Calculated properties

With r²SCAN, we obtain for Zn-on-Al substitutional defect near the amorphous Al₂O₃/amorphous InGa₃Zn₂O₈ heterointerface (a-Al₂O₃ side, 0.2 Å from interface 2, site with 4 O nearest neighbors) (remark: one site in one model; the glass itself may hold the carrier; involves a charge at which the stack's own anions bond to each other; the same calculation in HSE06 missed its lab check) a (+1/-1) charge transition level above the VBM of amorphous InGa₃Zn₂O₈ of 0.49 eV.